monoclinic HgSb₂SeSCl₂ [#8], (100) biaxial strain, ε = +2%; GGA-PBEsol; energy relative to the unstrained cell 1.902 meV/atom; mean in-plane stress, positive in tension 0.696 GPa
monoclinic ordered Hf₀.₅Ti₀.₅S₀.₅Se₁.₅ [#6], [010], [100] shear strain component = +1.5%; r²SCAN+D3(BJ); energy relative to the unstrained cell 0.203 meV/atom; shear stress 0.194 GPa
Mg2PbCl6 [P-31m], +3% biaxial strain in the (0001) plane; GGA-PBEsol; energy relative to the unstrained cell 7.698 meV/atom; mean in-plane stress, positive in tension 1.698 GPa
monoclinic Co₆PtNi [#12], -2.4% [100] uniaxial strain; EAM (force field); energy relative to the unstrained cell 2.367 meV/atom; uniaxial stress, positive in tension -2.617 GPa